Calculated properties

| Formula | Symmetry | Theory | Mean net atomic charge of Co from Bader analysis [e] | Mean net atomic charge of Mn from Bader analysis [e] | Mean net atomic charge of S from Bader analysis [e] |
|---|---|---|---|---|---|
| CoMn2S4 | C2/m | DFT-r2SCAN | 0.91 | 1.31 | -0.88 |